Simulation summary

formula, space group, case, theory, remark, result
AgAlSTe, C2, C2 order, PBEsol+D3(BJ), doubtful, directionally averaged hole effective mass (harmonic mean) 0.630 m_0
C12H12Cl4N2Ni, P-1, on the lattice of C12H12Cl4N2Pd, r2SCAN+rVV10, doubtful, directionally averaged hole effective mass (harmonic mean) 4.039 m_0
YTaO4, Cmc21, -, PBEsol, -, directionally averaged hole effective mass (harmonic mean) 2.094 m_0
vacancy-ordered double perovskite Rb2SeBr6, Fm-3m, +1.2% uniaxial strain along [111], r2SCAN, doubtful, directionally averaged hole effective mass (harmonic mean) 1.139 m_0
C7H10O5, P21, pressure: 3 GPa, LDA, doubtful, directionally averaged hole effective mass (harmonic mean) 5.715 m_0
PS3F, Pc, -, LDA, -, directionally averaged hole effective mass (harmonic mean) 1.439 m_0
C7H6FN3O4S2, P1, "biaxial ε_∥ = +1.2%, (001) plane", HSE06+D3, doubtful, directionally averaged hole effective mass (harmonic mean) 6.512 m_0
InAl3B2N6, P3m1, pressure: 10 GPa, SCAN, -, directionally averaged hole effective mass (harmonic mean) 0.979 m_0
NaAgI6, P-1, "biaxial ε_∥ = -0.75%, (001) plane", HSE06, doubtful, directionally averaged hole effective mass (harmonic mean) 0.920 m_0
C2H4N2Te2, P21/c, -, HSE06+D3, doubtful, directionally averaged hole effective mass (harmonic mean) 1.056 m_0
Sr2GaNbO6, I4/m, -, r2SCAN, doubtful: two programs disagree under PBEsol, directionally averaged hole effective mass (harmonic mean) 1.422 m_0
AlVCl4I2, C2/m, -, r2SCAN+rVV10, -, directionally averaged hole effective mass (harmonic mean) 2.200 m_0; maximum spin magnetic moment on a single atom 1.878 μ_B
aluminium nitride (AlN), Fm-3m, "ε = +1.5% along [001], all other strain components zero", rVV10, -, directionally averaged hole effective mass (harmonic mean) 0.625 m_0; strain energy E_s 2.184 meV per atom; longitudinal stress in uniaxial tension (+) or compression (−) 5.382 GPa
Cs2PdIClBr2, Pm, -, r2SCAN, doubtful, directionally averaged hole effective mass (harmonic mean) 2.647 m_0
K4Li2AlGaP4, I222, at 6 GPa, PBEsol, -, directionally averaged hole effective mass (harmonic mean) 0.839 m_0
C4H8N2O2S, P-1, -, r2SCAN+D4, doubtful, directionally averaged hole effective mass (harmonic mean) 3.913 m_0
HCl, Pnma, at 3 GPa, SCAN, -, directionally averaged hole effective mass (harmonic mean) 1.257 m_0
Cs3YF6, Fm-3m, -, PBEsol, doubtful, directionally averaged hole effective mass (harmonic mean) 1.324 m_0
K2Li4Ac2BiSb3, Cm, -, r2SCAN, -, directionally averaged hole effective mass (harmonic mean) 0.292 m_0
C2H8BrN, C2/m, -, vdW-DF, doubtful, directionally averaged hole effective mass (harmonic mean) 2.474 m_0
Y2SiMoO8, I-4, -, r2SCAN, doubtful, directionally averaged hole effective mass (harmonic mean) 4.115 m_0
WMoO6, -, "sheet, in-plane ε_xx = ε_yy = +1.6%", PBEsol, -, directionally averaged hole effective mass (harmonic mean) 1.233 m_0; strain energy E_s 4.937 meV per atom; mean in-plane 2D stress (positive = tensile) 3.217 N/m
RbLi2BrCl2, Immm, +0.8% uniaxial strain along [010], r2SCAN, doubtful, directionally averaged hole effective mass (harmonic mean) 1.539 m_0
CsGaCl3, Fm-3m, -, r2SCAN, -, directionally averaged hole effective mass (harmonic mean) 0.742 m_0; polycrystalline shear modulus in the Voigt-Reuss-Hill approximation 11.49 GPa; Hill Young's modulus E_H 29.55 GPa; total energy with respect to the Pm-3m structure -61.26 meV per atom; ν_H 0.286